Formula  System  Method  Remark  Initial-state O 1s binding-energy shift (relative to its element's mean in the defect-free film) [eV]  Initial-state O 1s binding-energy shift (relative to the same atom without the defect) [eV]
a-InGaZnO4 (cooling rate 3 K/ps)  O atom (bonded to 1 In and 2 Ga; 3.63 Å from the defect) at interstitial H (charge -1; as H on metal; nearest metals Ga at 1.6 Å, Zn at 2.0 Å, Ga at 2.7 Å, Ga at 2.8 Å and Zn at 3.0 Å)  r2SCAN  not checked against measurements; a learned potential made the glass; usually not the lowest form at this charge; without the cell's charged background, about 0.2 eV higher per unit of positive charge; with the core hole its sign may differ  -0.25  -0.17